Simulation summary

Compound  Space group  System  Method  Remark  Result
VNb2CN2  P-6m2  on the lattice of TaNb2CN2  r²SCAN  -  mean distance to the nearest neighbour 2.212 Å; mean distance from the V site to its 6 nearest neighbours 2.164 Å
monoclinic silver antimony sulfide  #12  at the lattice parameters of AuSbS2  PBE  -  mean distance to the nearest neighbour 2.650 Å; mean distance from the Ag site to its 4 nearest neighbours 2.614 Å
PbSrHf2O6  P4/mmm  on the lattice of BaSrHf2O6  PBEsol  -  mean distance to the nearest neighbour 2.229 Å; mean distance from the Pb site to its 12 nearest neighbours 2.927 Å
Ba2CaTeO6  I4/m  -  PBE  doubtful  mean distance to the nearest neighbour 2.175 Å; lattice constant c 8.511 Å; mean distance from the Te site to its 6 nearest neighbours 1.957 Å
nickel(II) chloride  -  two-dimensional (2D) nanosheet  PBEsol  -  mean distance to the nearest neighbour 2.357 Å; height between the outermost atoms 2.581 Å; lattice constant a 3.415 Å; mean distance from the Cl site to its 3 nearest neighbours 2.357 Å
SnBi2Te4  -  two-dimensional (2D) nanosheet, at the lattice parameters of GeBi2Te4  PBEsol  -  mean distance to the nearest neighbour 3.058 Å; height between the outermost atoms 11.37 Å; mean distance from the Sn site to its 6 nearest neighbours 3.106 Å
chalcopyrite AgGaSe2  I-42d  -3.6% biaxial strain in the (001) plane, other dimensions held  PBEsol  -  mean distance to the nearest neighbour 2.412 Å; shortest distance from Ga to its first shell of neighbours 2.374 Å; longest distance from Ga to its first shell of neighbours 2.374 Å
trigonal MgCdS2  #156  at the lattice parameters of MgCdSe2  PBE  -  mean distance to the nearest neighbour 2.618 Å; mean distance from the S site to its 4 nearest neighbours 2.641 Å